Calculated properties

[rev-vdW-DF2] the reaction Al(Me-amd)I* → AlI* + Me-amd* on Al/Cu-terminated θ-CuAl2(101), Me-amd: N,N'-dimethylacetamidinate (remark: this method puts whole depositions too far uphill): reaction energy (each species adsorbed separately) = 0.27 eV
[r2SCAN] amorphous In-Zn oxide (In:Zn = 2:1), interstitial H (charge -1) (remark: not checked against measurements; a learned potential made the glass; without the cell's charged background, about 0.2 eV higher per unit of positive charge; with the core hole its sign may differ; some sites may ionize in a larger cell; some sites aren't minima in HSE06; some sites include a lasting rearrangement of the glass; most sites probably have a lower form): initial-state O 1s binding-energy shift (averaged over the O within 4 Å of the defect, relative to the same atoms without it, mean over 33 sites) = -0.06 eV, initial-state O 1s binding-energy shift (averaged over the O within 4 Å of the defect, relative to the same atoms without it, lowest of 33 sites) = -0.19 eV, initial-state O 1s binding-energy shift (averaged over the O within 4 Å of the defect, relative to the same atoms without it, highest of 33 sites) = 0.16 eV
[r2SCAN with half a core hole] amorphous Ga-Zn-O with Ga:Zn = 5:1, O atom (neighbours Ga at 1.75 Å (which has 4 O), Ga at 1.79 Å (5 O)), defect-free, melt-quenched sample 4, broadened by 1 eV, energy scale aligned to the experimental peak of ZnO (remark: not checked against measurements; a learned potential made the glass): peak cross-section of the O K-edge absorption (1st of 3 peaks) = 0.78 Mb, peak cross-section of the O K-edge absorption (2nd of 3 peaks) = 1.12 Mb, peak cross-section of the O K-edge absorption (3rd of 3 peaks) = 0.54 Mb
[LAK ΔSCF on r2SCAN geometries] amorphous indium gallium zinc oxide with an atomic ratio of In:Ga:Zn = 3:2:1, O atom (of a hydroxyl; neighbours Ga at 1.99 Å (which has 5 O), Ga at 2.04 Å (6 O); H at 0.984 Å; 0.98 Å from the defect) at interstitial H (charge -1; as a hydroxyl; nearest metals Zn at 2.4 Å, Ga at 2.4 Å, Ga at 2.5 Å, Ga at 2.7 Å and In at 2.9 Å) (remark: a learned potential made the glass; metals trap two of the electrons, and in HSE06 such forms are almost never as stable as charge +1; includes a lasting rearrangement of the glass; without the cell's charged background, about 0.2 eV higher per unit of positive charge): core-level O 1s binding-energy shift (relative to its element's mean in the defect-free film) = 0.55 eV
[HSE06-D3(BJ)//r2SCAN+rVV10] 2×2 Al-adatom reconstruction of clean AlN(0001), reaction PH3(g) → PH2* + H* (dissociative adsorption; PH2 goes to the Al rest atom and H to the Al adatom) at an adatom and the nearest rest atom (bare Al and bare Al), simulation box cross-sectional area: 1.00 nm2 (remark: r2SCAN+rVV10 missed its lab check on barriers; a lower path may exist; one fragment hasn't reached its own site; other bonds change too): reverse barrier = 1.40 eV
[RPBE on r2SCAN geometries] W₂C (ditungsten carbide) (P3̄1m), vacancy-assisted Ta migration, W-substitutional, in a pair with V_W, rich limits at Δμi = 0 or zero vacancy formation energy, whichever is reached first, without other compounds (remark: the same calculation in r2SCAN missed its lab check; diffusion in real samples may be far faster): activation energy of diffusion with equilibrium vacancies (W-rich) = 4.39 eV, activation energy of diffusion with equilibrium vacancies (C-rich) = 4.34 eV
[r2SCAN on r2SCAN+rVV10 geometries] Ir(111) with a quarter monolayer of O adsorbed at fcc hollows in a (2×2) pattern, surface Ir atom (bonded to H and 9 Ir; 1.2 Å below the adsorbate-free surface's top heavy atom; one of 3 alike) beside intact adsorbed Al(NMe2)3, coverage = 0.98/nm2: Bader charge of Ir (ground state) = -0.04 e, Bader charge of Ir (with the core hole, counting its charge) = -0.20 e
[HSE06-D3(BJ)//r2SCAN+rVV10] InN(0001) with adsorbed H, reaction NH3(g) + H* → NH2* + H2(g) (exchange with a surface group; the molecule's H atom bonds to the surface group's H atom, and the rest of the molecule stays on the surface) at a surface In atom, H coverage of 3/4 monolayer, surface supercell of 1.30 nm² (remark: not checked against measurements; a higher saddle may lie on the way; the barrier may be largely the molecule's release from another site; the saddle covers only a later part of the step; the saddle may be that of another motion): activation barrier (from the adsorbed state) = 1.46 eV, transition-state energy (relative to the separated reactants) = -0.18 eV
[DD-PBE0 on HSE06 geometries] monoclinic hafnium oxide (P2₁/c), Si–Al complex (Si_{Hf}–Al_{Hf}), charge 0, spin 1/2, about C1 symmetry, nucleus: Hf with 7 O at 2.03 to 2.32 Å, 2.14 Å from the atom with the most spin (remark: a lower, rearranged state exists): net spin on the atom (in its Voronoi cell) = -0.004 electrons
[HSE06] tetragonal strontium titanate, Co at the Ti position (Co_{Ti}), total magnetic moment 1 μB for q = 0 and 2 μB for q = -1, metastable configuration at q = -1 (remark: the spin is unsure; a lower electronic state was found; depends on the cell's size; may include a distortion of the host itself; such values missed their lab check): relaxation energy (charge 0, from the geometry of charge -1) = 1.08 eV, Huang Rhys factor (charge 0, from the geometry of charge -1) = 24, effective phonon energy (charge 0, along the 0/-1 configuration coordinate) = 36 meV, relaxation energy (charge -1, from the geometry of charge 0) = 1.16 eV, Huang Rhys factor (charge -1, from the geometry of charge 0) = 23, effective phonon energy (charge -1, along the 0/-1 configuration coordinate) = 43 meV
[r2SCAN+rVV10] hydroxylated MgO(111) surface with 13.1 bridging OH groups per nm², Mg atom (in C5H5MgO3; bonded to C, and to 3 O of the surface) of the adsorbed product of the step O-Mg(C5H5)* + O3 → O-Mg(C5H5O3)* (earlier: MgCp2 binds at O-H and loses Cp as CpH), coverage = 1.09/nm2 (remark: the product may have lower forms): bond length Mg-C = 2.19 Å, shortest bond length Mg-O (to the surface) = 1.87 Å, longest bond length Mg-O (to the surface) = 2.06 Å, height above the adsorbate-free surface's top heavy atom = 1.2 Å
[r2SCAN+rVV10] Ge(111), with one H on each top Ge atom, after adsorbing 1.6 H per nm², 1.25 nm² cell (remark: a rebuilt layer, which a real surface needn't reach; from a provisional projection): mean ICOHP of the intact back bonds to Ge before the modification (surface Ge bonded to 1 H of the added atoms) = -5.27 eV, mean ICOHP of the intact back bonds to Ge after the modification (surface Ge bonded to 1 H of the added atoms) = -5.27 eV
[PBEsol] cubic tantalum carbide, Ta-vacancy-assisted migration of Ta-site Cu, path: the lowest for long-range travel (remark: a rival form or path lies close; not checked against measurements): lowest principal value of the saddle's elastic dipole less the ground state's orientation average (positive if it expands the crystal) = 5.5 eV, middle principal value of the saddle's elastic dipole less the ground state's orientation average (positive if it expands the crystal) = 11.8 eV, highest principal value of the saddle's elastic dipole less the ground state's orientation average (positive if it expands the crystal) = 27.7 eV
[r2SCAN] an extra B atom in amorphous TaN, in one cell, at the highest saddle of the easiest endless path, with nearby atoms N 2.03, Ta 2.08, Ta 2.13, Ta 2.26, Ta 2.27, Ta 2.28, Ta 2.53 Å away, without zero-point energy (remark: not checked against measurements; for H in metallic glasses such barriers are mostly above the measured ones; a learned potential made the glass): activation energy of permeation (per atom, from α-rhombohedral B) = 2.98 eV
[r2SCAN ΔSCF on r2SCAN+rVV10 geometries] bare Cu2O(111), O atom (bonded to C, and to Cu of the surface; accepting an H bond from O) of intact adsorbed acetylacetone (enol), coverage 0.81 per nm² (remark: its lab check passed, but had no case like this; another termination may be more stable; the surface is metastable, as it has a lower form; includes a rearrangement of the slab; less sure, as electrons probably drifted into a level that the hole pulls down): core-level O 1s binding energy (from the vacuum level of the adsorbate-free surface, calibrated to one measured line) = 537.50 eV, core-level O 1s binding-energy shift (relative to the substrate's own line) = 1.77 eV, final-state (screening) part of the O 1s shift (relative to the substrate's own line) = 1.26 eV
[PBEsol] ZnO (zinc oxide), Cr at the Zn position (Cr_{Zn}), q = +2, 2 unpaired spins: on-site force constant of Cr (softest direction) = 24.9 eV/Å², on-site force constant of Cr (intermediate direction) = 26.8 eV/Å², on-site force constant of Cr (stiffest direction) = 26.8 eV/Å²
[PBEsol at r2SCAN's lattice] 4H-silicon carbide, C interstitial adjacent to vanadium at the Si position, 4H polytype, charge state +3, point group Cs: mean distance from C to 2 C neighbours (for the defect's C) = 1.416 Å
[r2SCAN] amorphous In-Zn-O with In:Zn = 5:1, O atom (of a hydroxyl; neighbours In at 2.12 Å (which has 6 O), In at 2.24 Å (4 O), In at 2.50 Å (6 O); H at 1.003 Å; 1.0 Å from the defect) at interstitial H (charge -1; as a hydroxyl; nearest metals Zn at 2.4 Å, In at 2.6 Å, In at 2.9 Å, In at 3.0 Å and In at 3.0 Å) (remark: not checked against measurements; a learned potential made the glass; the structure isn't a minimum in HSE06; it may ionize in a larger cell; metals trap two of the electrons, and in HSE06 such forms are almost never as stable as charge +1; includes a lasting rearrangement of the glass; without the cell's charged background, about 0.2 eV higher per unit of positive charge; with the core hole its sign may differ): initial-state O 1s binding-energy shift (relative to its element's mean in the defect-free film) = 0.38 eV, initial-state O 1s binding-energy shift (relative to the same atom without the defect) = 0.61 eV
[r2SCAN] GaN (gallium nitride) (P6₃mc), Ti on Ga's site at the threading edge (a-type) dislocation, Burgers vector 1/3⟨11-20⟩, line along [0001], glide plane (1-100), core structure: 8 ring, one defect per 10.4 Å of line (remark: this method missed its lab check in Si; the clean core has a lower form, which was corrected for; the core shifts or is rebuilt, so it depends on the defects' spacing): binding energy to the dislocation (positive if they attract, Fermi level 0.5 eV above the valence band) = 0.99 eV, binding energy to the dislocation (positive if they attract, Fermi level 2.03 eV above the valence band) = 1.51 eV
[HISS] β-gallium oxide, vacancy–S complex (V_{O}–S_{O}), 3-fold Ga-coordinated O site (mean distance 1.91 Å) and 3-fold Ga-coordinated O site (mean distance 1.87 Å), total magnetic moment 1 μB for q = +1 and 0 μB for q = 0, metastable configuration for q = +1 (remark: one charge is never the lowest (negative U); such values missed their lab check): emission width at 0 K (electron capture at charge +1) = 0.54 eV
[r2SCAN-D4/SMD//B3LYP-D4 with no outer waters] [WO(OH)₃(H₂O)₂](aq) + H₄SiO₄(aq) = [WO(H₃SiO₄)(OH)₂(H₂O)₂](aq) + H₂O, ligand, in any protonation state: silicate (remark: not checked against measurements, and ωB97M-V/SMD's mean absolute error on binding constants is 9.3 log units): log10 of the equilibrium constant at 25 °C = 1.7
[HSE06 on r2SCAN geometries] amorphous indium gallium zinc oxide with an atomic ratio of In:Ga:Zn = 5:1:3, O atom (bonded to 1 In and 3 Zn; to 2 In and 2 Zn without the defect; 2.72 Å from the defect) at interstitial H (charge -1; as H on metal; nearest metals In at 1.8 Å, In at 1.9 Å, Zn at 2.8 Å, Ga at 2.9 Å and Zn at 3.2 Å) (remark: such values missed their lab check; a learned potential made the glass; usually not the lowest form at this charge): quadrupole coupling C_Q of ¹⁷O = 2.34 MHz
[rev-vdW-DF2] HCOO adsorbed on Ru(0001) precovered with 1.9 (MeCp) per nm², 1.59 nm² cell: net Bader charge on the adsorbate = -0.65 e, work function change on adsorption = -0.07 eV, highest harmonic wavenumber of the adsorbate = 2916 cm-1
[r2SCAN+rVV10] clean zb ZnS(110) slab, etch step *Zn + *SH + HCl(g) → *Zn-Cl + H2S(g) (HCl turning SH into H2S; once the site has reacted with 1 HCl), periodic surface cell, 1.22 nm² in area (remark: not checked against measurements; other bonds change too): reaction energy (from the separated reactants to the separated products, at the best site found) = -0.13 eV